Simulation summary

1. CNRu2W2 in Pm: DFT-r2SCAN mean distance d_avg of the 3 nearest atoms from the W site 2.128 Å